Computed values

compound; symmetry; theory; states at the Fermi level [per eV per atom]
YIrAl4; Cmcm, orthorhombic; DFT (r2SCAN); 0.29